r²SCAN+rVV10 run on AlN(11-20) (clean surface), reaction Ga(C2H5)3(g) → Ga(C2H5)2* + C2H5* (dissociative adsorption; Ga(C2H5)2 goes to the N atom and C2H5 to the Al atom) at two bonded surface atoms (bare Al and bare N), 1.07 nm² supercell (remark: charges from the smooth valence density) finished: net Bader charge of the reacting N at the TS = -2.22 e, net Bader charge of the reacting Al at the TS = 2.39 e, net Bader charge of the reacting Ga at the TS = 1.34 e, net Bader charge of the reacting C at the TS = -0.67 e
r²SCAN+rVV10 run on β-Si3N4(0001) with 6.0 NH2 and 6.0 NH per nm², reaction N-H* + Ta(OEt)5 → N-Ta(OEt)4* + EtOH (first ligand exchange), 1.50 nm² cell (remark: charges from the smooth valence density) finished: net Bader charge of the reacting N at the TS = -1.79 e, net Bader charge of the reacting H at the TS = 0.58 e, net Bader charge of the reacting Ta at the TS = 2.92 e, net Bader charge of the reacting O at the TS = -1.23 e
r²SCAN+rVV10 run on otherwise adsorbate-free InN(10-10) surface, reaction OH* + H* → O* + H2(g) (elimination from an adsorbed fragment; the group's H leaves with the other site's H) at two bonded surface atoms (In-OH and N-H), 1.61 nm² surface cell (remark: the surface rearranged as it relaxed) finished: Bader charge on the reacting N atom in the transition state = -1.25 e, Bader charge on the reacting O atom in the transition state = -1.09 e
r²SCAN+rVV10 run on θ-TaN(0001), with a full layer of NH in the places of the next N, reaction N-H* + MoO2Cl2 → N-MoO2Cl* + HCl (first ligand exchange), 0.89 nm² cell (remark: its electronic state is in doubt) finished: Bader charge on the reacting N atom in the transition state = -1.51 e, Bader charge on the reacting H atom in the transition state = 0.38 e, Bader charge on the reacting Mo atom in the transition state = 2.47 e, Bader charge on the reacting Cl atom in the transition state = -0.53 e